DFT results

F2HfO6P2 in No. 164, ultrathin sheet, 1 layer thick by r2SCAN+D3(BJ)-ATM => ionization energy 8.3 eV
RbAlO2 (rubidium aluminate) in No. 122, (110) surface plane, film thickness 11.9 Å by DFT (PBEsol) => electron affinity 1.7 eV
Rh5W3 in No. 38, substitutional Nb impurity at the W site (NbW) (site 1 of 3), 1/12 substitution by HSE06 hybrid DFT => density of states within about 0.4 eV of the Fermi level 0.570 states/eV per atom
AlPtZr in No. 189 by r2SCAN meta-GGA => density of states within about 0.4 eV of the Fermi level 0.586 states/eV per atom
Ag6GeO8S in No. 141, substitutional Au impurity at the Ag site (AuAg) (5-fold site), 1/12 substitution by r2SCAN meta-GGA => lattice constant a 6.978 Å, lattice constant c 18.38 Å, mean distance from the doped site to its 2 nearest neighbours 2.036 Å, change in volume per atom 0.344 %
GeSiCSn in Pmm2, (010) surface, 9.4 Å film by HSE06 hybrid DFT (remark: doubtful: it includes the strain energy of another functional's geometry) => surface energy 1.3 J/m²
Au7Cu2 in No. 189, substitutional Hg impurity at the Au site (HgAu) (12-fold site), 1/21 substitution by r2SCAN meta-GGA => lattice constant a 7.747 Å, lattice constant c 2.867 Å, mean distance from the doped site to its 12 nearest neighbours 2.896 Å, change in volume per atom 0.760 %
(100) Al2Ir2La surface in No. 129, film thickness 6.4 Å by HSE06 hybrid DFT (remark: doubtful: it includes the strain energy of another functional's geometry) => surface energy 1.7 J/m²
Au3TaSe4 in P-43m, neutral Au vacancy, 32-atom cell, from the pure elements by r2SCAN meta-GGA => formation energy 0.1 eV
ReTe2 (rhenium ditelluride), film with its surfaces parallel to the (001) planes, approximately 13 Å thick by DFT (PBEsol) => lattice constant a 6.462 Å, lattice constant b 6.462 Å, mean distance to the nearest neighbour 2.622 Å, height between the outermost atoms 11.24 Å
ordered Cd0.5Hg0.5Se0.25Te0.75 in No. 115, substitutional Zn impurity at the Hg site (ZnHg), 1/8 substitution by PET-OMat-S (machine-learned potential) => substitution energy -0.6 eV
Cd2K2O4Sr in No. 12 by DFT (PBEsol) => elastic Debye temperature 304.9 K
CuGe2P3 in No. 9 by PET-OMAD-S (machine-learned potential) (remark: without LO-TO splitting) => highest zone-center phonon 383 cm⁻¹
NiCu3Al in Cm by DFT (PBEsol) => volume 12 Å³ per atom
Sc2AsPS8 in P1 by vdW-DF2 => formation energy -1.0 eV per atom
InMg2N4P in No. 31 by HSE06+BSE => refractive index at 589 nm with excitons 2.283